Computed values

Compound & Symmetry & Case & Method & Remark & Result \\
\hline
FeB-type TiSi & - & point defect Pt(Si), sublattice concentration 1/16 & MGGAC & - & DOS within ~0.4 eV of EF 0.470 states/eV per atom \\
WCrN2 & Pmm2, No. 25 & -1.6% in-plane biaxial strain, (001)-oriented (hexagonal parent {10-10}) & GGA-PBEsol & - & DOS within ~0.4 eV of EF 0.613 states/eV per atom \\
Zn2Cu7 & P-62m, No. 189 & point defect V(Cu) (q = 0) (12-fold site), supercell of 27 atoms & optPBE-vdW & - & DOS within ~0.4 eV of EF 0.288 states/eV per atom \\
Sn4MoRe3W4 & Amm2, No. 38 & - & GGA-PBEsol & - & DOS within ~0.4 eV of EF 0.418 states/eV per atom; G_VRH 88.12 GPa; VRH Young's modulus 225.9 GPa; highest phonon frequency at q = 0 for the cell used in the calculation 239.5 1/cm; ΔE_mix vs. I4/mmm WMoSn and I4/mmm WReSn -8.060 meV atom⁻¹; Poisson's ratio (Hill) 0.282 \\
mitrofanovite Pt3Te4 & R-3m, No. 166 & point defect S(Te) (site 1 of 2), sublattice concentration 1/16 & r2SCAN meta-GGA & - & DOS within ~0.4 eV of EF 0.318 states/eV per atom \\
Bi2IrLiO6 & R3, No. 146 & point defect O(i) (q = 0), supercell of 30 atoms & r²SCAN-L & - & DOS within ~0.4 eV of EF 0.393 states/eV per atom \\
Sc6ZrSe8 & I4/mmm & neutral Zr interstitial, 30-atom cell & optPBE-vdW & - & DOS within ~0.4 eV of EF 0.570 states/eV per atom \\
Ga2Rh4La3 & C2/m, No. 12 & - & r²SCAN+SOC & - & DOS within ~0.4 eV of EF 0.588 states/eV per atom \\
La4O & R-3m, No. 166 & - & GGA-PBEsol & - & DOS within ~0.4 eV of EF 1.075 states/eV per atom \\
Cu6SnO8 & Fm-3m & neutral Sn-on-Cu antisite, 30-atom cell & r²SCAN+SOC & - & DOS within ~0.4 eV of EF 0.430 states/eV per atom \\
In2Ag2Au7 & C2/m, No. 12 & - & HISS & - & DOS within ~0.4 eV of EF 0.259 states/eV per atom \\
PtZrSe2Te2 & P-3m1, No. 164 & - & r²SCAN+rVV10 & - & DOS within ~0.4 eV of EF 0.289 states/eV per atom \\
CuAu5Ca6 & C2/m, No. 12 & point defect Cu(Au) (q = 0) (site 3 of 3), supercell of 36 atoms & r²SCAN+SOC & - & DOS within ~0.4 eV of EF 0.579 states/eV per atom \\
Fe9HfSc2 & R-3m, No. 166 & point defect Fe(Sc) (q = 0), supercell of 36 atoms & GGA-PBEsol & - & DOS within ~0.4 eV of EF 0.997 states/eV per atom; spin polarization around the Fermi energy -3.44 %; net spin magnetisation per cell 43.34 μB; largest local spin magnetic moment μ_spin 2.837 μB \\
LaGa3 & P63/mmc & - & AM05 & - & DOS within ~0.4 eV of EF 0.310 states/eV per atom \\
W3NbSe4Te4 & Pm, No. 6 & point defect Nb(Te) (q = 0) (site 2 of 4), supercell of 24 atoms & rVV10 & - & DOS within ~0.4 eV of EF 0.458 states/eV per atom \\
orthorhombic Fe3B & Pnma, No. 62 & - & r2SCAN meta-GGA & - & DOS within ~0.4 eV of EF 0.476 states/eV per atom; spin polarization around the Fermi energy -40.79 %; largest local spin magnetic moment μ_spin 2.689 μB \\
Al3B4N6As & R3m, No. 160 & point defect P(N) (site 1 of 6), 4.17% P-doped & GGA-PBEsol & - & DOS within ~0.4 eV of EF 0.052 states/eV per atom \\
Ta3NbNi4Pt4 & Pmm2 & - & r2SCAN meta-GGA & - & DOS within ~0.4 eV of EF 0.623 states/eV per atom \\
Fe2MnTi3 & P4/mmm, No. 123 & - & HSE06 hybrid DFT & - & DOS within ~0.4 eV of EF 0.276 states/eV per atom; spin polarization around the Fermi energy -47.27 %; largest local spin magnetic moment μ_spin 1.207 μB \\
Cr3Si-type PtMo3 & - & point defect Ga(Mo), sublattice concentration 1/24 & SCAN+rVV10 & - & DOS within ~0.4 eV of EF 0.929 states/eV per atom \\
InPd6Zr & P4/mmm, No. 123 & - & r²SCAN-L & doubtful: the average over energy may be far from the value at the Fermi level itself, and can even change the other way & DOS within ~0.4 eV of EF 0.391 states/eV per atom \\
Mo2TiSi5Ge & C2, No. 5 & - & r2SCAN meta-GGA & - & DOS within ~0.4 eV of EF 0.349 states/eV per atom; ΔE_mix vs. C222 TiMo2Ge6 and C222 TiMo2Si6 15.28 meV atom⁻¹ \\
TaGeTe4 & Cmc2_1, No. 36 & - & rVV10 & - & DOS within ~0.4 eV of EF 0.432 states/eV per atom \\
VTaSi & P-62m, No. 189 & - & HSE12s & - & DOS within ~0.4 eV of EF 0.157 states/eV per atom; spin polarization around the Fermi energy -10.61 %; largest local spin magnetic moment μ_spin 1.746 μB \\
Al2YLa & Fm-3m, No. 225 & point defect Ni(Al), sublattice concentration 1/16 & r²SCAN+rVV10 & - & DOS within ~0.4 eV of EF 0.494 states/eV per atom \\
NiAs-type CuSn & - & vanadium atom occupying a Sn lattice site, sublattice concentration 1/16 & AM05 & - & DOS within ~0.4 eV of EF 0.408 states/eV per atom; spin polarization around the Fermi energy 16.59 %; net spin magnetisation per cell 3.061 μB; largest local spin magnetic moment μ_spin 2.630 μB \\
Ni4La2MgSb3 & P-4m2, No. 115 & point defect Mg(Sb) (q = 0) (5-fold site), supercell of 30 atoms & r2SCAN meta-GGA & - & DOS within ~0.4 eV of EF 0.588 states/eV per atom \\
GaIn2Ag8 & C2/m, No. 12 & - & MS0 & - & DOS within ~0.4 eV of EF 0.271 states/eV per atom \\
rhombohedral Sb & R-3m, No. 166 & - & GGA-PBEsol & doubtful & DOS within ~0.4 eV of EF 0.211 states/eV per atom \\
TaMo7 & P4/mmm & neutral Mo vacancy (site 4 of 4), 32-atom cell & r2SCAN meta-GGA & - & DOS within ~0.4 eV of EF 0.556 states/eV per atom \\
Au5In8Sb2 & Cm & - & r2SCAN meta-GGA & - & DOS within ~0.4 eV of EF 0.316 states/eV per atom \\